Computed values

orthorhombic SrPdNiGa₅ (No. 44), under +6.75% shear between [100] and [001] by GGA-PBEsol → electronic DOS in a window of about ±0.2 eV centered on the Fermi energy 0.306 states/eV per atom, strain energy E_s 10.04 meV atom⁻¹, shear stress 2.708 GPa
tetragonal Sr₄Mg₅La (No. 123) by SOGGA → electronic DOS in a window of about ±0.2 eV centered on the Fermi energy 0.888 states/eV per atom
hexagonal FeZn₂Al₆ (No. 189), (0001)-plane biaxial strain: -0.5% by r²SCAN → electronic DOS in a window of about ±0.2 eV centered on the Fermi energy 0.369 states/eV per atom, strain energy E_s 0.571 meV atom⁻¹, average in-plane normal stress (+ tensile, − compressive) -1.199 GPa
tetragonal Mo₂VSi₂ (No. 127), (001)-plane biaxial strain: -2.4% by LDA → electronic DOS in a window of about ±0.2 eV centered on the Fermi energy 0.854 states/eV per atom
tetragonal Ti₅Ni₃ (No. 123), (001)-plane biaxial strain: +1.2% by GGA-PBEsol → electronic DOS in a window of about ±0.2 eV centered on the Fermi energy 1.116 states/eV per atom, strain energy E_s 1.101 meV atom⁻¹, average in-plane normal stress (+ tensile, − compressive) 1.149 GPa
tetragonal CSi₇ (No. 115), +1.5% uniaxial deformation along [110] by r²SCAN → electronic DOS in a window of about ±0.2 eV centered on the Fermi energy 0.023 states/eV per atom, strain energy E_s 1.862 meV atom⁻¹, tension-positive uniaxial stress 2.354 GPa
Hf₂CS MAX phase (No. 194) by r²SCAN → electronic DOS in a window of about ±0.2 eV centered on the Fermi energy 0.170 states/eV per atom, isotropic shear modulus μ (Hill approximation) 134.0 GPa, Hill Young's modulus E_H 324.6 GPa, elastic stiffness coefficient c11 344.7 GPa, elastic stiffness coefficient c12 91.20 GPa, elastic stiffness coefficient c13 114.7 GPa
trigonal LaPtAlO₆ (No. 149), (101̄0)-plane biaxial strain: -2% by vdW-DF3-opt1 → electronic DOS in a window of about ±0.2 eV centered on the Fermi energy 0.865 states/eV per atom
WAg7 (I4/mmm) by GGA-PBEsol → electronic DOS in a window of about ±0.2 eV centered on the Fermi energy 0.618 states/eV per atom
Co4PtRh3 (R3m), at 5 GPa by GGA-PBEsol → electronic DOS in a window of about ±0.2 eV centered on the Fermi energy 1.240 states/eV per atom, spin polarization near E_F -16.83 %, maximum atom-resolved spin moment 1.783 Bohr magnetons
cubic UCo₄Ga (No. 216) by HSE → electronic DOS in a window of about ±0.2 eV centered on the Fermi energy 0.565 states/eV per atom
tetragonal UFe₄C₄ (No. 87) by GGA-PBEsol → electronic DOS in a window of about ±0.2 eV centered on the Fermi energy 0.979 states/eV per atom, spin polarization near E_F 28.46 %, maximum atom-resolved spin moment 0.752 Bohr magnetons
rhombohedral CaAu₄In₂Sn (No. 166) by optB88-vdW → electronic DOS in a window of about ±0.2 eV centered on the Fermi energy 0.353 states/eV per atom
monoclinic ordered Sn₀.₅Si₀.₅Sb₀.₂₅P₀.₂₅As₀.₅ (No. 5) by EV93 → electronic DOS in a window of about ±0.2 eV centered on the Fermi energy 0.140 states/eV per atom
orthorhombic TbPtC₂ (No. 38), +1% uniaxial deformation along [100] by GGA-PBEsol → electronic DOS in a window of about ±0.2 eV centered on the Fermi energy 1.920 states/eV per atom, mean Fermi speed 0.678 10⁵ m/s, spin polarization near E_F -89.88 %, maximum atom-resolved spin moment 5.740 Bohr magnetons, strain energy E_s 0.719 meV atom⁻¹, tension-positive uniaxial stress 1.480 GPa
Ru2AgCu5 (P3m1) by MS-B86bl → electronic DOS in a window of about ±0.2 eV centered on the Fermi energy 0.762 states/eV per atom
Cd2WVN4 (P-6m2) by MS-B86bl → electronic DOS in a window of about ±0.2 eV centered on the Fermi energy 0.287 states/eV per atom, spin polarization near E_F -35.87 %, maximum atom-resolved spin moment 0.963 Bohr magnetons
monoclinic Tl₂RuCl₂Br₄ (No. 12), (010)-plane biaxial strain: -2.25% by SOGGA → electronic DOS in a window of about ±0.2 eV centered on the Fermi energy 0.534 states/eV per atom, spin polarization near E_F -78.16 %, maximum atom-resolved spin moment 1.242 Bohr magnetons, strain energy E_s 2.774 meV atom⁻¹, average in-plane normal stress (+ tensile, − compressive) -0.680 GPa
tetragonal Ni₄BPb (No. 123) by r²SCAN → electronic DOS in a window of about ±0.2 eV centered on the Fermi energy 0.586 states/eV per atom, isotropic shear modulus μ (Hill approximation) 47.16 GPa, Hill Young's modulus E_H 128.5 GPa, elastic stiffness coefficient c11 212.8 GPa, elastic stiffness coefficient c12 174.4 GPa, elastic stiffness coefficient c13 95.69 GPa
cubic Ba₂RuFeO₆ (No. 225) by GGA-PBEsol → electronic DOS in a window of about ±0.2 eV centered on the Fermi energy 0.840 states/eV per atom, spin polarization near E_F 29.66 %, maximum atom-resolved spin moment 3.730 Bohr magnetons
rhombohedral Fe₂Co₂Pd₃ (No. 160), (0001)-plane biaxial strain: +2.4% by HSE → electronic DOS in a window of about ±0.2 eV centered on the Fermi energy 0.382 states/eV per atom, spin polarization near E_F -39.73 %, maximum atom-resolved spin moment 3.392 Bohr magnetons
tetragonal Pt₅ZnP (No. 123), pressure: 10 GPa by GGA-PBEsol → electronic DOS in a window of about ±0.2 eV centered on the Fermi energy 0.430 states/eV per atom
cubic Ni₆BBi₂ (No. 225) by r²SCAN → electronic DOS in a window of about ±0.2 eV centered on the Fermi energy 0.772 states/eV per atom, isotropic shear modulus μ (Hill approximation) 26.87 GPa, Hill Young's modulus E_H 76.00 GPa, elastic stiffness coefficient c11 198.2 GPa, elastic stiffness coefficient c12 122.5 GPa, elastic stiffness coefficient c44 21.28 GPa
V4CrMn (P4/mmm) by BLYP → electronic DOS in a window of about ±0.2 eV centered on the Fermi energy 0.845 states/eV per atom